Simulation summary

## Ca2MgSn2S5 (R-3m)
r2SCAN+rVV10 results
theoretical density: 3.70 g/cm3
signed distance to the hull of all other phases (positive above): 93 meV atom⁻¹
cohesive energy E<sub>c</sub>: 4.31 eV per atom

## monoclinic RbCu<sub>2</sub>PaS<sub>4</sub> (C2/m)
r2SCAN results
bulk elastic modulus: 31 GPa

## YInSe3 (Cmc21), start: r²SCAN
GW (G0W0@r2SCAN) results
theoretical bandgap: 2.7 eV

## hexagonal MoReN (P6<sub>3</sub>mc)
r2SCAN results
heat of formation: -0.3 eV per atom